Simulation summary

platinum(111)/TaIr3(111) interface by r2SCAN+rVV10 => interfacial work of separation 5.20 J m⁻², minimum distance across the interface d_min 2.73 Å, contact potential difference 0.453 eV
molybdenum(110)/copper(111) interface, fit 3 by r2SCAN+rVV10 => interfacial work of separation 4.06 J m⁻², minimum distance across the interface d_min 2.50 Å, contact potential difference -0.0539 eV
F-43m CdS(110) on F-43m CuI(110) by r2SCAN+rVV10 => interfacial work of separation 0.846 J m⁻², minimum distance across the interface d_min 2.22 Å, interface dipole 0.0954 eV
4H-SiC with an a-Ho0.6Si0.4O1.7 overlayer by dielectric-dependent PBE0 (remark: a learned potential made the glass; 4f levels left out) => calculated insulator band gap 6.79 eV
tin niobate (100)/zinc fluoride (101) interface by r2SCAN+rVV10 => interfacial work of separation 0.552 J m⁻², minimum distance across the interface d_min 2.40 Å, interface dipole -0.907 eV
P-3m1 PtTe2(0001) on Fm-3m Co2FeAl(111) by r2SCAN+rVV10 => interfacial work of separation 2.69 J m⁻², minimum distance across the interface d_min 2.55 Å, contact potential difference 0.406 eV
gadolinium aluminate (100)/CsS(101) interface by r2SCAN+rVV10 => interfacial work of separation 0.757 J m⁻², minimum distance across the interface d_min 2.80 Å, interface dipole 3.20 eV
platinum(111) on a barium hexafluorotitanate (11-20) substrate by r2SCAN+rVV10 with HSE06 band edges (remark: this method failed a lab check: a barrier's change between two metals on one substrate) => n-type Schottky barrier height 1.41 eV, p-type Schottky barrier height 5.23 eV
hexagonal niobium nitride (10-10) on an IGZO(11-20) substrate by r2SCAN+rVV10 with HSE06 band edges (remark: this method failed a lab check: a barrier's change between two metals on one substrate) => n-type Schottky barrier height 0.623 eV, p-type Schottky barrier height 2.36 eV
Sc5Ge3(0001)/copper(111) interface by r2SCAN+rVV10 => interfacial work of separation 2.50 J m⁻², minimum distance across the interface d_min 2.42 Å, contact potential difference -0.751 eV
monolayer InSe on Pb(100) by r2SCAN+rVV10 => unrelaxed work of adhesion 0.320 J m⁻², interfacial separation d_int 3.20 Å, contact work function 3.95 eV, shift of the vacuum level caused by the 2D overlayer 0.301 eV
titanium aluminide (110)/copper aluminum ditelluride (110) interface by r2SCAN+rVV10 (remark: this method failed a lab check: work of separation) => interfacial work of separation 1.42 J m⁻²